First-principles data

- ZrNi2 (space group Fd-3m), r2SCAN structure: r²SCAN with spin–orbit coupling (remark: the lattice has imaginary phonons at 295 K in one or more functionals) product ρλ of resistivity and mean free path (constant mean free path) 10.9 ×10⁻¹⁶ Ω m²
- Li2AgAl (space group F-43m, no. 216): LAK (remark: not checked against measurements) product ρλ of resistivity and mean free path (constant mean free path) 8.85 ×10⁻¹⁶ Ω m²
- Mo2RuB2 (space group Pnnm, no. 58), r²SCAN geometry, c < a < b setting: hybrid DFT (HSE06) product ρλ of resistivity and mean free path (constant mean free path, along a) 22.0 ×10⁻¹⁶ Ω m², product ρλ of resistivity and mean free path (constant mean free path, along b) 11.9 ×10⁻¹⁶ Ω m², product ρλ of resistivity and mean free path (constant mean free path, along c) 8.79 ×10⁻¹⁶ Ω m², product ρλ of resistivity and mean free path (constant mean free path, from the conductivity's mean over directions) 12.3 ×10⁻¹⁶ Ω m²
- Cu5Sn2Te7 (space group C2, no. 5), crystal structure from r²SCAN, cell edges b, c, a in order of increasing length: DFT (PBEsol) (remark: without dispersion, so weakly bound layers or chains may lie too far apart) product ρλ of resistivity and mean free path (constant mean free path, from the conductivity's mean over directions) 43.0 ×10⁻¹⁶ Ω m²